Calculated properties

* non-crystalline In–Ga–Zn oxide with [In]:[Ga]:[Zn] = 1:1:2, In atom (bonded to 5 O and 1 H; to 5 O without the defect; 1.85 Å from the defect) at an O vacancy holding two H (charge 0; as two H on metals; the missing O was bonded to 2 In and 2 Zn; nearest metals Zn at 2.1 Å, Zn at 2.2 Å, In at 2.2 Å, In at 2.5 Å and Zn at 3.5 Å): HSE06 on r2SCAN geometries (remark: such values missed their lab check, which had only other elements; a learned potential made the glass) ¹¹⁵In quadrupole coupling C_Q (eQV_zz/h) -165 MHz
* AsH3 adsorbed on silicon (100)-(2×1) with one NH2 and one H on every dimer, the NH2 groups lined up on the same side of the row, molecular adsorption, coverage 0.85 nm⁻²: r2SCAN+rVV10 net atoms-in-molecules (Bader) charge on the adsorbate 0.01 e, shift in the local vacuum level above the surface upon adsorption 0.00 eV